Mg2ScPd (#216), (110)-oriented surface, 4.7 Å film by r2SCAN => mean nearest-neighbor separation 2.677 angstrom, separation of the film's two opposite outermost atomic planes 3.245 angstrom, shortest nearest-neighbor distance 2.569 angstrom
germanium oxide, (001) slab, about 10 Å thick, with S for the outermost O by PBEsol => mean nearest-neighbor separation 1.841 angstrom, distance between the outermost atomic planes 10.63 angstrom, distance from a substituted site to the nearest host atom in the film 2.202 angstrom
BeTl2SiTe4 (#121), (100)-oriented surface, 12.5 Å film by HSE06 => mean nearest-neighbor separation 2.696 angstrom, separation of the film's two opposite outermost atomic planes 11.15 angstrom, shortest nearest-neighbor distance 2.468 angstrom
InAl4N5 (#82), (100)-oriented surface, 14.2 Å film by HSE06 => mean nearest-neighbor separation 1.885 angstrom, separation of the film's two opposite outermost atomic planes 13.63 angstrom, shortest nearest-neighbor distance 1.813 angstrom
SrRhZnIn (#160), (11-20)-oriented surface, 6.6 Å film by r2SCAN => mean nearest-neighbor separation 2.720 angstrom, separation of the film's two opposite outermost atomic planes 4.650 angstrom, shortest nearest-neighbor distance 2.474 angstrom
Ti2GaN, (11-20) film, about 9 Å thick (on the ordered crystal's own axes), with Fe for the outermost Ti by PBEsol => mean nearest-neighbor separation 2.099 angstrom, distance between the outermost atomic planes 7.113 angstrom, distance from a substituted site to the nearest host atom in the film 1.899 angstrom
GaGe2Bi (#122), (110)-oriented surface, 10.6 Å film by r2SCAN => mean nearest-neighbor separation 2.537 angstrom, separation of the film's two opposite outermost atomic planes 9.290 angstrom, shortest nearest-neighbor distance 2.436 angstrom
LISe (#166), (10-10)-oriented surface, 7.9 Å film by PBEsol => mean nearest-neighbor separation 2.593 angstrom, separation of the film's two opposite outermost atomic planes 7.389 angstrom, shortest nearest-neighbor distance 2.449 angstrom
TaSn2 (#180), (11-20)-oriented surface, 6.2 Å film by r2SCAN => mean nearest-neighbor separation 2.821 angstrom, separation of the film's two opposite outermost atomic planes 5.466 angstrom, shortest nearest-neighbor distance 2.714 angstrom
K4CdBi2 (#166), (11-20)-oriented surface, 6.1 Å film by HSE06 => mean nearest-neighbor separation 3.180 angstrom, separation of the film's two opposite outermost atomic planes 3.323 angstrom, shortest nearest-neighbor distance 2.739 angstrom
InCdBr3 (#62), (010)-oriented surface, 8.1 Å film by PBEsol => mean nearest-neighbor separation 2.678 angstrom, separation of the film's two opposite outermost atomic planes 9.247 angstrom, shortest nearest-neighbor distance 2.560 angstrom
BaIrGa2 (#166), (11-20)-oriented surface, 8.6 Å film by r2SCAN => mean nearest-neighbor separation 2.706 angstrom, separation of the film's two opposite outermost atomic planes 7.184 angstrom, shortest nearest-neighbor distance 2.453 angstrom
RuCu2Al3 (#123), (110)-oriented surface, 12.8 Å film by r2SCAN => mean nearest-neighbor separation 2.538 angstrom, separation of the film's two opposite outermost atomic planes 10.72 angstrom, shortest nearest-neighbor distance 2.501 angstrom
ZrTe2 (C2/m), (001) surface, 14.5 Å film by PBEsol => mean nearest-neighbor separation 2.885 angstrom, separation of the film's two opposite outermost atomic planes 13.10 angstrom, shortest nearest-neighbor distance 2.854 angstrom
LaRhSi (#198), (001)-oriented surface, 12.7 Å film by r2SCAN => mean nearest-neighbor separation 2.528 angstrom, separation of the film's two opposite outermost atomic planes 11.70 angstrom, shortest nearest-neighbor distance 2.289 angstrom
Pd2P (#36), (110)-oriented surface, 7.9 Å film by PBEsol => mean nearest-neighbor separation 2.296 angstrom, separation of the film's two opposite outermost atomic planes 6.680 angstrom, shortest nearest-neighbor distance 2.256 angstrom
InBr3 (C2/m), sheet, 2 layers by HSE06+D3 => mean nearest-neighbor separation 2.689 angstrom, distance between the outermost atomic planes 9.708 angstrom, mean layer spacing 6.606 angstrom
Co2NiAg (#99), (110)-oriented surface, 7.3 Å film by PBEsol => mean nearest-neighbor separation 2.395 angstrom, separation of the film's two opposite outermost atomic planes 6.058 angstrom, shortest nearest-neighbor distance 2.270 angstrom
Fr2HgF2Cl2 (#139), (100)-oriented surface, 9.9 Å film by HSE06 => mean nearest-neighbor separation 2.578 angstrom, separation of the film's two opposite outermost atomic planes 7.627 angstrom, shortest nearest-neighbor distance 2.350 angstrom
Au8InSn2 (#12), (100)-oriented surface, 22.1 Å film by PBEsol => mean nearest-neighbor separation 2.860 angstrom, separation of the film's two opposite outermost atomic planes 20.95 angstrom, shortest nearest-neighbor distance 2.822 angstrom
Mg3Y2Au4 (#164), (10-10)-oriented surface, 8.2 Å film by r2SCAN => mean nearest-neighbor separation 2.793 angstrom, separation of the film's two opposite outermost atomic planes 6.177 angstrom, shortest nearest-neighbor distance 2.720 angstrom
Cd3HgS2Se2 (#160), (11-20)-oriented surface, 10.5 Å film by HSE06 => mean nearest-neighbor separation 2.546 angstrom, separation of the film's two opposite outermost atomic planes 9.092 angstrom, shortest nearest-neighbor distance 2.457 angstrom
CoNi2, (0001) slab, about 12 Å thick ({111} on the underlying cubic axes), with Pt for the outermost Ni by PBEsol => mean nearest-neighbor separation 2.432 angstrom, distance between the outermost atomic planes 10.44 angstrom, distance from a substituted site to the nearest host atom in the film 2.648 angstrom
Co5Ga6 (#71), (001)-oriented surface, 12.0 Å film by r2SCAN => mean nearest-neighbor separation 2.405 angstrom, separation of the film's two opposite outermost atomic planes 10.39 angstrom, shortest nearest-neighbor distance 2.355 angstrom